Simulation summary

PET-OMat-S (machine-learned potential) run on orthorhombic MnFe3PtPd in Pmm2, orthorhombic (remark: doubtful: the cell is unstable against strain in DFT) finished: modulus of rigidity (Hill average) = 90.40 GPa, E_VRH = 242.4 GPa, Voigt-Reuss-Hill Poisson ratio ν_VRH = 0.341, longitudinal acoustic velocity (polycrystalline average) = 5.730 km s⁻¹, polycrystalline transverse sound velocity = 2.816 km s⁻¹, θD from the mean sound velocity = 403.3 K
PBEsol run on TiPtPb in F-43m finished: modulus of rigidity (Hill average) = 46.39 GPa, E_VRH = 125.0 GPa, elastic modulus C11 = 189.2 GPa, elastic modulus C12 = 110.2 GPa, elastic modulus C44 = 51.65 GPa, Voigt-Reuss-Hill Poisson ratio ν_VRH = 0.347